DFT results

Sc4CoSb (space group C2/c) was studied in r2SCAN, where its electric field gradient (EFG) V_zz at cobalt nuclei equals -2.29 ×10²¹ V/m², its Co quadrupolar asymmetry parameter η_Q equals 0.03, its abs(C_Q) for Co equals 23.2 MHz, its maximum cobalt nuclear quadrupole resonance (NQR) frequency equals 4.98 MHz, its electric field gradient (EFG) V_zz at antimony nuclei equals 12.3 ×10²¹ V/m² and its Sb quadrupolar asymmetry parameter η_Q equals 0.20. Ba3InGa (space group C2/m) was studied in r2SCAN, where its electric field gradient (EFG) V_zz at indium nuclei equals -13.2 ×10²¹ V/m², its In quadrupolar asymmetry parameter η_Q equals 0.43, its abs(C_Q) for In equals 246 MHz, its maximum indium nuclear quadrupole resonance (NQR) frequency equals 40.4 MHz, its electric field gradient (EFG) V_zz at gallium nuclei equals -1.02 ×10²¹ V/m² and its Ga quadrupolar asymmetry parameter η_Q equals 0.74. Within HSE06 with spin–orbit coupling, CuNb13O33 (space group C2/m) is found to have an intrinsic σ/τ at 900 K of 3.1e-05 ×10¹⁸ per Ω m s. A native W interstitial in Sc2WO6 (space group P4_2/mnm) was studied in HSE06 (remark: further charges may be stable), where its donor ionization energy (1+/0) equals 0.68 eV. Within r2SCAN, Cu6InO8Cl (space group Fm-3m) is found to have a Curie–Weiss temperature of 87 K. Within r2SCAN with spin–orbit coupling, NiAuSe4 (space group P2/m) is found to have an orbital contribution to the Ni magnetic moment with spins oriented along [1 0 −0.64] of 0.050 μB and an orbital contribution to the Au magnetic moment with spins oriented along [1 0 −0.64] of 0.007 μB. Within r2SCAN with HSE06 band edges, Ru on Zr's site in ZrO2 (space group Pca21) (in the growth that favours it most) is found to have a charge-state -4 formation energy (E_F at the VB maximum) of 17.04 eV. La2PtCu (space group Amm2) was studied in r2SCAN, where its electric field gradient (EFG) V_zz at platinum nuclei equals 19.8 ×10²¹ V/m² and its Pt quadrupolar asymmetry parameter η_Q equals 0.59.